Calculated properties

alacranite (As₈S₉), Cl in an interstitial position (Clᵢ) / the study of a defect in DD-RSH-CAM (with r2SCAN+rVV10's lattice and size correction) / defect's donor level by DD-RSH-CAM, below the conduction-band bottom: 1.80 eV / defect's acceptor level by DD-RSH-CAM, above the valence-band top: 1.38 eV / defect's deepest level by DD-RSH-CAM, from the nearer band edge: 1.38 eV
Fe11Si5 in Pm-3m, (100) surface / BEEF-vdW, on RPBE's structures / adsorption energy of S by BEEF-vdW: -2.82 eV
In2AsP in P-4m2, (100) surface / r2SCAN meta-GGA / surface energy: 0.64 J/m²
ZB indium phosphide, B in an interstitial position (Bᵢ) / r2SCAN+rVV10 / volume that one added B atom takes up: 20.2 Å³ / change of the cell's net moment with one B atom added: 0.93 μB
Ba₃NSb in #62 / r2SCAN meta-GGA / formation energy: -1.03 eV per atom
kirschsteinite (CaFeO₄Si) / r2SCAN+U / shear modulus: 49 GPa / Young's modulus: 130 GPa
Nb₈O₄₈Pb₁₆SnTi₃Zn₄ in #8 / G0W0 with spin-orbit coupling / computed band gap: 3.23 eV
Ruddlesden-Popper Sr2TiO4 in I4/mmm / r2SCAN+U / density: 5.00 g/cm³ / energy above competing phases: -11 meV/atom; vs expt.: density = 4.7 g/cm³
rock-salt barium oxide in #225 / an optimally tuned hybrid (PBE-based) / tuned share of exact exchange at short range: 22.9 % / spread of the Wannier function that it's tuned on: 1.74 Å²
DyPbPd in #189 / r2SCAN meta-GGA / formation energy: -0.82 eV per atom
Ru2Pt in I4/mmm / r2SCAN meta-GGA / magnetic moment: 0.00 μB per atom
HfLaN₂ in #166 / r2SCAN meta-GGA / formation energy: -1.79 eV per atom